{"compound": "monoclinic ordered Ta0.25Nb0.75C", "space_group": "C2/m, #12", "system": "lattice fixed to that of TaNb3N4", "method": "r2SCAN", "mean NN distance [Å]": 2.191, "average C-site bond length (6 nearest neighbors) [Å]": 2.210}
{"compound": "monoclinic ordered NbWSe3.5Te0.5", "space_group": "Cm, #8", "system": "+3% equibiaxial strain in (100), other strain components zero", "method": "PBE+D3(BJ)", "mean NN distance [Å]": 2.580, "minimum first-shell coordination distance d_min of Te [Å]": 2.748, "first-shell Te bond distance (max.) [Å]": 2.808}